First-principles data

At the LDA level, the (001) face of PdAg$_{2}$ in I4/mmm (t$_{film}$ = 17.8 Å) shows a density of states within about 0.2 eV of the Fermi level of 0.350 states/eV per atom. According to GGA-PBEsol, a thin film exposing the (11$\bar{2}$0) face of CoNiCu$_{3}$ (approximately 7 Å thick, with Pt on the outermost Co sites) has a density of states within about 0.2 eV of the Fermi level of 0.792 states/eV per atom, a spin polarisation near the Fermi level of -48.11 % and a largest spin moment on one atom of 1.655 μB. According to BLYP, the (001) face of Ba$_{2}$Cu$_{4}$Zn$_{5}$ in C2/m (t$_{film}$ = 12.4 Å) has a density of states within about 0.2 eV of the Fermi level of 0.470 states/eV per atom. At the r²SCAN level, a thin film exposing the (100) face of Rh$_{2}$AgSn$_{2}$ (roughly 11 angstroms thick, using the ordered phase's crystallographic axes, outermost rhodium atoms replaced by palladium) shows a density of states within about 0.2 eV of the Fermi level of 0.463 states/eV per atom. At the LDA level, ordered Sn$_{0.5}$Ge$_{3.5}$C in I$\bar{4}$m2 (remark: doubtful) shows a density of states within about 0.2 eV of the Fermi level of 0.141 states/eV per atom. At the r2SCAN+rVV10 level, the (10$\bar{1}$0) face of NiCu$_{2}$Zn$_{3}$ in P$\bar{3}$m1 (t$_{film}$ = 3.5 Å) (remark: doubtful) shows a density of states within about 0.2 eV of the Fermi level of 0.386 states/eV per atom. At the BEEF-vdW level, SrCuO2 in Cmcm shows a density of states within about 0.2 eV of the Fermi level of 0.175 states/eV per atom. According to r²SCAN, the (001) surface of Mg3Pd3Ga2 in Cmcm (19.6 Å film) has a density of states within about 0.2 eV of the Fermi level of 0.319 states/eV per atom.